DFT results

We ran DFT (PBE) on a (010)-oriented surface of InSn (C2/m) (5.7 Å film) and found that its γ_surf is 0.29 J/m².
We ran DFT (PBEsol) on a (11-20)-oriented surface of GaAl2P3 (P3m1) (3.9 Å film) and found that its γ_surf is 0.77 J/m².
We ran PET-OMAD-S (machine-learned potential) on the (11-20) surface of GeSiC2 (R3m) (6.4 Å film) and found that its γ_surf is 2.05 J/m².
We ran rigid-ion Morse (force field) on a (010)-oriented surface of Al2GeSiO7 (Cm) (7.9 Å film) and found that its γ_surf is 2.41 J/m².
We ran DFT (LDA) on a (001)-oriented surface of FeSi-type manganese silicide (9.0 Å film) (remark: doubtful: it includes the strain energy of another functional's geometry) and found that its γ_surf is 2.52 J/m².
When a (100)-oriented surface of ScAlPAs (Pmn21) (6.1 Å film) is calculated with DFT (PBEsol), the γ_surf is 0.77 J/m².
When a (001)-oriented surface of CoAl5 (P2/m) (6.5 Å film) is calculated with PET-OMat-S (machine-learned potential), the γ_surf is 0.85 J/m².
When a (11-20)-oriented surface of InGaP2 (P3m1) (8.0 Å film) is calculated with PET-MAD-S 1.6+D3(BJ) (machine-learned potential), the γ_surf is 0.78 J/m².
We ran SCAN on a (001)-oriented surface of GeSiO4 (C2) (19.0 Å film) (remark: doubtful: it includes the strain energy of another functional's geometry) and found that its γ_surf is 1.41 J/m².
We ran EAM (force field) on a (311)-oriented surface of face-centered cubic gold (13.8 Å film) and found that its γ_surf is 0.96 J/m². When Au (Fm-3m) is measured, the mean surface energy is 1.41 J/m² (near melting point).
When the (110) surface of VPtSi (F-43m) (8.1 Å film) is calculated with DFT (LDA) (remark: doubtful: it includes the strain energy of another functional's geometry), the γ_surf is 2.20 J/m².
We ran DFT (PBE) on a (110)-oriented surface of Fe2CoCu (Pmmm) (6.2 Å film) and found that its γ_surf is 2.00 J/m².
When a (001)-oriented surface of epsilon-FeSi-type nickel monosilicide (6.7 Å film) is calculated with DFT (PBE) (remark: doubtful: it includes the strain energy of another functional's geometry), the γ_surf is 0.84 J/m².
When the (001) surface of monoclinic CuF2 (P21/c) (4.7 Å film) is calculated with RPBE (remark: doubtful: it includes the strain energy of another functional's geometry), the γ_surf is 0.38 J/m².
When a (11-20)-oriented surface of Cd2PI (R3m) (4.3 Å film) is calculated with DFT (PBEsol), the γ_surf is 0.22 J/m².
We ran MACE-MPA-0 (machine-learned potential) on a (110)-oriented surface of RuNiAl2 (P4/mmm) (4.2 Å film) and found that its γ_surf is 1.97 J/m².